We ran r2SCAN+rVV10 on In(SeH)Se [Pc, No. 7] and found that its modulus of the hydrogen nuclear quadrupole coupling e²Qq/h is 0.107 MHz and its highest zero-field quadrupole resonance frequency of the H nuclei is 0.083 MHz.
We ran r2SCAN on Ca₂Pt₂Au [Immm, No. 71] and found that its colour parameter L* is 73, its CIELAB red-green coordinate a* is 2, its CIE 1976 b* coordinate is 7 and its chroma (C*ab) is 8.
When MnN [Pmmn] is calculated with r2SCAN, the N_3d(EF) of Mn in states/(eV·Mn atom) is 0.46 and the N_2p(EF) of N in states/(eV·N atom) is 0.21.
When NaRh₆Si₄ [P-6m2, No. 187] is calculated with r2SCAN, the intensity reflection coefficient at 450 nm is 51 %, the intensity reflection coefficient at 550 nm is 51 %, the intensity reflection coefficient at 633 nm is 51 % and the intensity reflection coefficient at 650 nm is 52 %.
We ran r2SCAN on Sc₅Ag [P4/mmm, No. 123] and found that its atomic volume is 23.4 Å³ per atom.
We ran r2SCAN on Sc₃PtAg₂ [Cmmm, No. 65] and found that its average Bader volume of Sc is 11.3 Å3, its average Bader volume of Pt is 28.9 Å3 and its average Bader volume of Ag is 25.8 Å3.
When Pd₂Pt₆Ga [P4₂/mnm, No. 136] is calculated with r2SCAN, the average QTAIM charge of Pd is 0.05 e, the average QTAIM charge of Pt is -0.18 e and the average QTAIM charge of Ga is 0.98 e.
We ran r2SCAN on ScTi₃Pd₁₂ [P4/mmm, No. 123] and found that its atomic volume is 15.0 Å³ per atom.